{"compound": "delta-RbPbI3", "method": "HLE17", "calculated band gap E_g [eV]": 3.17}
{"compound": "LiBeSb", "space_group": "P6_3mc, No. 186", "method": "PBEsol", "formation enthalpy [eV per atom]": -0.28}